Simulation summary

formula; symmetry; case; method; remark; result
ZrWO4; I41/amd; Zr_{i}^{×}, 24-atom cell, from the pure elements; r²SCAN+SOC; doubtful: it includes the strain energy of another functional's geometry; formation energy 0.1 eV
molybdenum mononitride; P3m1; Br_{N}, 1 in 18; r²SCAN; -; density of states within about 0.4 eV of the Fermi level 0.544 states/eV per atom
CdAt3; C2; neutral At vacancy (site 3 of 4), 32-atom cell; HLE17; -; "net spin moment of the cell 1 μB; largest spin moment on one atom 0.118 μB"
HfNbO4; P-421m; neutral O vacancy (next to 2 Hf and 1 Nb), 24-atom cell, from the pure elements; MACE-MPA-0 (machine-learned potential); -; formation energy 6.2 eV
Ti2Ir2Au; P4/mbm; Pd_{Ir}, 1 in 12; LDA; doubtful: it includes the strain energy of another functional's geometry; substitution energy 0.2 eV
Sr3Cu2In4; C2/m; -; r²SCAN; -; density of states within about 0.2 eV of the Fermi level 0.472 states/eV per atom
Pt2Se3Te; C2/m; 2D form, 2 layers; r²SCAN; -; electron affinity 4.6 eV
alpha-strontium metasilicate; C2/c; H_{O} (site 4 of 5), 1 in 18; vdW-DF-cx; -; "calculated widest gap near the Fermi level 4.773 eV; calculated gap between filled and empty levels 0.000 eV"
1T-titanium(IV) telluride; P-3m1; Co_{Ti}, 1 in 9; rVV10; -; substitution energy 2.1 eV
Sc4Pt2Zn; R-3m; Zr substituting for Sc (11-fold site), 1 in 16; HSE; -; density of states within about 0.4 eV of the Fermi level 0.512 states/eV per atom
Nb5WC2N4; Imm2; neutral Nb vacancy (site 3 of 3), 24-atom cell, from the pure elements; r²SCAN+SOC; doubtful: it includes the strain energy of another functional's geometry; formation energy 5.2 eV
La2MoO6; P21/c; vanadium-on-molybdenum substitution, 1 in 4; WC; -; "net spin moment of the cell 0.999 μB; largest spin moment on one atom 0.261 μB"